We ran r2SCAN+rVV10 on the (101) surface of NbV4Mn5 (P4/mmm) (11.3 Å film) and found that its mean density of states in a window of roughly ±0.2 eV centred on EF is 0.650 states/eV per atom.